- Cu(100) (clean surface), O atom (in ClMoO2; bonded to Mo, and to Cu of the surface) of reacted MoO2Cl2 (split into ClMoO2 (on Cu) and Cl (on Cu)), surface concentration Γ = 0.99 nm⁻²: r²SCAN ΔSCF on r²SCAN+rVV10 geometries (remark: not checked against measurements; other products may be lower) O 1s core-level shift (CLS) from O bound to Mo in gas-phase MoO₂Cl₂ after conversion to the vacuum scale by adding the adsorbate-free surface's work function -3.58 eV, initial-state contribution to the O 1s core-level shift relative to O bonded to Mo in gas-phase MoO₂Cl₂, with the work function of the adsorbate-free surface added -0.48 eV, final-state component ΔE_final of the O 1s shift from O bonded to Mo in MoO₂Cl₂ gas, after addition of the work function of the surface without adsorbate -3.10 eV
- beta-Si₃N₄ [P6₃/m, No. 176], interstitial iron, spin magnetic moments of 2 and 3 μB in charge states 0 and -1, respectively, metastable in charge state 0: HSE (remark: a lower electronic state was found; from an extrapolated curve; such barriers missed their lab check, and real ones can be far lower) classical barrier for hole capture at charge state -1 (configuration-coordinate diagram) 1.26 eV
- the gas-phase dissociative electron attachment e⁻ + AlCl2(dmp) → AlCl2 + dmp⁻, dmp: 3-dimethylaminopropyl: r²SCAN-D4//ωB97X-D3(BJ) (remark: not checked against measurements) thermochemical reaction threshold ΔE(0 K) 4.57 eV
- CsCl-type TiRe, r2SCAN-optimized geometry: r²SCAN + spin-orbit coupling + Boltzmann transport with a constant mean free path (remark: not checked against measurements) orbital contribution to the transverse MR ratio (3-axis avg., B·λ = 100 T·nm) 0.17 %, orbital contribution to the transverse MR ratio (3-axis avg., B·λ = 1000 T·nm) 9.1 %, longitudinal orbital magnetoresistance Δρ/ρ at Bℓ = 100 T nm, averaged over three axes 0.023 %, longitudinal orbital magnetoresistance Δρ/ρ at Bℓ = 1000 T nm, averaged over three axes 0.84 %
- gas-phase DEA channel SnCl(NH₂)₃ + e⁻ → SnCl(NH₂)₂⁻ + NH₂: ωB97M-V//ωB97X-D3(BJ) (remark: not checked against measurements) thermochemical reaction threshold ΔE(0 K) 0.32 eV
- monoclinic (P21/c) Hf0.5Zr0.5O2 with Y on 6.25% of the cation sites and Ta on 6.25% of the cation sites, stress-free, one quasi-random Hf14Zr14Y2Ta2O64 cell: r²SCAN+rVV10 (remark: not checked against measurements) shortest cell edge in the pseudocubic setting 5.119 Å, intermediate pseudocubic lattice parameter 5.215 Å, pseudocubic long-axis length 5.280 Å
- a-InGaZnO (In:Ga:Zn = 1:1:4), O atom (bonded to 4 Zn; 3.05 Å from the defect) at an O vacancy (charge +2; the missing O was bonded to 4 Zn; nearest metals Zn at 2.0 Å, Zn at 2.1 Å, Zn at 2.2 Å, Zn at 2.8 Å and Zn at 3.3 Å): r²SCAN (remark: such values missed their lab check; a learned potential made the glass) C_Q(¹⁷O) 2.63 MHz, asymmetry parameter of the nuclear quadrupole interaction 0.45
- MoOCl₄* + B* → MoOCl₃* + BCl* on Mo(110) (23.2 B/nm² precoverage), simulation cell of 1.12 nm² in the surface plane: harmonic transition-state theory on RPBE//rev-vdW-DF2 (remark: the barrier may be too high, as the path starts above the reactants' lowest state; DFT didn't follow the whole path) log10 of the backward rate constant in site⁻¹ s⁻¹ at 300 °C and unit coverages -11.9
- L1₂-ordered Pt₃Ag, r2SCAN-optimized geometry: LAK Sharvin conductance per unit area through the (001) plane 1.05 ×10¹⁵ S/m², Sharvin conductance per unit area through the (110) plane 1.05 ×10¹⁵ S/m², Sharvin conductance per unit area through the (111) plane 1.03 ×10¹⁵ S/m²
- gaseous SnMe3(OMe), name: methoxotrimethyltin: B2GP-PLYP-D3(BJ)//ωB97X-D3(BJ) (remark: not checked against measurements; the ion is at best metastable) EA_ad -0.38 eV, anion vertical detachment energy 1.24 eV
- A15 Nb₃Te, r2SCAN-optimized geometry: r²SCAN + spin-orbit coupling + Boltzmann transport with a constant mean free path (remark: the same calculation in r2SCAN missed its lab check) single-band carrier concentration at 295 K from the absolute value of the mean RH 2.18 ×10²² cm⁻³, Hall mobility at 295 K divided by the mean free path in nm 2.21 cm2/V·s
- monoclinic (P21/c) ZrO2 with Ti on 6.25% of the cation sites, clamped to the polar phase's (111) plane at +1% biaxial strain, in its own lowest orientation, one quasi-random Zr30Ti2O64 cell: HSE06 on r²SCAN+rVV10 geometries (remark: not checked against measurements) highest occupied level relative to that of the polar Pca2_1 film, aligned at the anions -0.18 eV, conduction band minimum relative to that of the polar Pca21 film (aligned at the anions) 0.04 eV